Within r2SCAN, Cs4Mg2CoMn(CN)12 (P4/mmm) is found to have an energy of formation of -0.37 eV per atom. the scandium iron silicide Sc$_2$Fe$_3$Si$_3$ (#129) was studied in r2SCAN, where its largest atomic moment equals 2.52 μB, its magnetisation equals 0.00 T, its size of the spin polarisation at Fermi level equals 0.00 % and its lead of parallel spins over the best other order equals -9 meV per magnetic atom. Within r2SCAN+rVV10, ScTi3Sb4 (P-3m1) is found to have a density of 6.18 g/cm³, an energy above competing phases of 9 meV/atom, a cohesive energy of 4.48 eV/atom and a states at Fermi level of 0.53 per eV per atom. Within PBEsol, the holmium iridium boride HoIr$_3$B (#221) is found to have an energy of formation of -0.65 eV per atom. Within r2SCAN, AlTa3N6 (Pnma) is found to have an energy of formation of -1.21 eV per atom. Within r2SCAN+rVV10, the nickel molybdenum selenide Ni$_2$MoSe$_5$ (#149) is found to have a volume of 19.2 Å³ per atom. Within r2SCAN+rVV10, Cs$_4$CuGaPo$_4$ (#23) is found to have an energy of formation of -0.80 eV per atom. BiCrGeO$_5$ (#15) was studied in r2SCAN+U+rVV10, where its largest atomic moment equals 2.34 μB, its magnetisation equals 0.00 T and its lead of parallel spins over the best other order equals -9 meV per magnetic atom. intermetallic LiHfNiAl (#216) was studied in r2SCAN, where its energy of formation equals -0.50 eV per atom. the iron scandium selenide FeScSe$_3$ (#72) was studied in r2SCAN+rVV10, where its energy of formation equals -1.12 eV per atom. TiO(CO$_3$) (#61) was studied in r2SCAN+rVV10, where its calculated least direct gap equals 3.03 eV. CdZn3As2I2 (C2) (light: lamp, lifetime: 1, gap: HSE06, bands: semilocal) was studied in a photovoltaic cell's simulation (drift-diffusion, with HSE06's gap and AMSET on r2SCAN's bands), where its cell efficiency under the lamp equals 27.8 %, its open-circuit voltage under the lamp equals 0.90 V, its short-circuit current per watt under the lamp equals 396 mA/W and its fill factor under the lamp equals 78 %.